First-principles data

compound  system  theory  remark  E_peak (O K-edge XAS, peak 5 of 5) [eV]
Ga-Zn-O in the amorphous phase (Ga:Zn at. ratio 5:1)  O atom (neighbours Ga at 1.82 Å (which has 4 O), Ga at 1.84 Å (4 O), Zn at 1.99 Å (4 O)), undefected host, quenched structure no. 5, broadening width 1 eV, energies corrected to reproduce the experimental peak in ZnO  r2SCAN with half a core hole  such values missed their lab check; a learned potential made the glass  547.1